DFT results

Sc3AlN4 (No. 215) | r2SCAN+rVV10 | mixing energy relative to AlN and ScN in the F-43m structure: 77.48 meV/atom